According to r2SCAN+D4, Ca2InPN4 (Pmn21) has a reciprocal of the direction-averaged inverse hole effective mass of 2.137 mₑ.
At the MS0 level, Rb2ThPbS4 (P2/m) shows a reciprocal of the direction-averaged inverse hole effective mass of 0.633 mₑ.
At the r²SCAN level, NaCu3O2 (P2) (remark: doubtful) shows a reciprocal of the direction-averaged inverse hole effective mass of 1.017 mₑ.
According to r²SCAN, Al6P2As3Sb (Pmm2) has a reciprocal of the direction-averaged inverse hole effective mass of 0.319 mₑ.